DFT results

1. 3C-SiC [F-43m, #216], H incorporated on the C sublattice (H_C), q = 0, 1 unpaired e⁻, off-site H: HSE06 (partly with r2SCAN force constants) + T-matrix and Boltzmann transport (remark: the same calculation in r2SCAN missed its lab check; leaves out scattering by the defect's spin or reorientation; may not be converged in the phonon mesh; rough, as it's largely extrapolated to long waves; from a small supercell, whose images affect the defect strongly) κ_lat(300 K) at a defect concentration of 1×10²¹ cm⁻³ 64.3 W m-1 K-1
2. cubic diamond (C), Al on a lattice site (Al_C), charge state +1, 2 unpaired electrons, free-carrier scattering neglected, defect concentration 1 × 10²⁰ cm⁻³: HSE06 (partly with r2SCAN force constants) + T-matrix and Boltzmann transport (remark: the same calculation in r2SCAN missed its lab check on dopants that give free carriers; leaves out scattering by the defect's spin or reorientation; rough, as its spin state depends on the k-points) lattice thermal conductivity at room temperature with defect scattering from the mass difference only 1240 W m-1 K-1, LTC at room temperature with the defect modelled solely by changes in interatomic force constants 793 W m-1 K-1
3. ZnInGaO4 [R3m, #160], Ti incorporated on the Zn sublattice (Ti_Zn), orientationally averaged, ordered configuration, +2 charge state, without scattering by free carriers: PBEsol (partly with r2SCAN force constants) + T-matrix and Boltzmann transport (remark: the same calculation in r2SCAN missed its lab check on dopants that give free carriers; the defect's scattering is probably a little low; the real, disordered material conducts heat much less well) lattice thermal conductivity κL (300 K, 1e17 defects/cm³) 23.2 W m-1 K-1, κ_lat(300 K) at a defect concentration of 1×10¹⁸ cm⁻³ 23.2 W m-1 K-1, lattice thermal conductivity (LTC) with 1 × 10^19 defects/cm^3 at room temperature 22.8 W m-1 K-1, 300 K lattice thermal conductivity at a defect density of 1E20 cm-3 20.3 W m-1 K-1, κ_lat(300 K) at a defect concentration of 1×10²¹ cm⁻³ 13.2 W m-1 K-1
4. sapphire (Al2O3), Sb incorporated on the Al sublattice (Sb_Al), defect charge -2, with off-site relaxation of Sb, no phonon scattering by electrons or holes, mean over crystal directions: r2SCAN + T-matrix and Boltzmann transport (remark: this method missed its lab check on dopants that give free carriers; the defect's scattering is probably a little low; may not be converged in the phonon mesh; the change in the bonds probably reaches beyond the atoms calculated) lattice thermal conductivity κL (300 K, 1e17 defects/cm³) 39.5 W m-1 K-1, κ_lat(300 K) at a defect concentration of 1×10¹⁸ cm⁻³ 39.1 W m-1 K-1, lattice thermal conductivity (LTC) with 1 × 10^19 defects/cm^3 at room temperature 35.8 W m-1 K-1, 300 K lattice thermal conductivity at a defect density of 1E20 cm-3 23.7 W m-1 K-1, κ_lat(300 K) at a defect concentration of 1×10²¹ cm⁻³ 9.98 W m-1 K-1
5. wurtzite AlN [P63mc, #186], Ir incorporated on the Al sublattice (Ir_Al), charge state +2, free-carrier scattering neglected, defect concentration 1 × 10²⁰ cm⁻³: PBEsol (partly with r2SCAN force constants) + T-matrix and Boltzmann transport (remark: the same calculation in r2SCAN missed its lab check on dopants that give free carriers; the defect's scattering is probably a little low; from a small supercell, whose images affect the defect strongly) in-plane (⊥ c) lattice thermal conductivity at room temperature 88.1 W m-1 K-1, κL ∥ c at room temperature 91.8 W m-1 K-1